First-principles data

NaMnSb [P4/nmm, No. 129] was studied in r2SCAN, where its electron mass in the lightest direction equals 1.15 mₑ, its electron mass in the heaviest direction equals 1.20 mₑ, its density-of-states mass of the electrons equals 2.29 mₑ, its electrons' distance to the next band at their edge equals 0.00 eV, its electrons' least distance to the next band, among the states near their edge equals 0.00 eV and its hole mass in the lightest direction equals 0.44 mₑ.
Mg<sub>2</sub>PI [R-3m, No. 166] was studied in r2SCAN, where its electron mass in the lightest direction equals 0.33 mₑ, its electron mass in the heaviest direction equals 7.37 mₑ, its density-of-states mass of the electrons equals 2.49 mₑ, its electrons' distance to the next band at their edge equals 0.09 eV, its electrons' least distance to the next band, among the states near their edge equals 0.04 eV and its hole mass in the lightest direction equals 0.56 mₑ.